Compound; Space group; Method; Remark; Electron effective mass [electron masses]
NaGaGeO4; I-4; HSE06 hybrid DFT; -; 0.41
Be3Zn3TeSe5; Cm; r2SCAN meta-GGA; doubtful; 0.36
Ga2BiAsO8; Cmmm; r2SCAN+D4; -; 0.17
LiAgTe; Cmme; r2SCAN meta-GGA; -; 0.71
LaYCN2O2; P3m1; DFT-LDA; -; 0.89
CsLiSeO4; F-43m; GGA-PBEsol; -; 0.68
ordered Zn0.75Cd0.25AlAsO; P1; r2SCAN meta-GGA; -; 0.16
CaMg2CdO4; Cmmm; r2SCAN meta-GGA; -; 0.32
Cs2NaInBr3Cl3; Fmm2; TM; -; 0.38
CrCdGaF6; P312; GGA-PBEsol; -; 1.55
Ba2FeSbO6; Fm-3m; r2SCAN meta-GGA; not the ground state; 0.60
KNbS2; P-6m2; r2SCAN meta-GGA; doubtful; 0.92
Ba8P4SO; C2/m; GGA-PBEsol; doubtful; 0.49
CsCdBiCl6; P312; AM05; -; 1.24
Mg4ZnSe2Te3; R3m; DFT-LDA; -; 0.15
Mg3NCl2I; Pm; r2SCAN meta-GGA; -; 0.33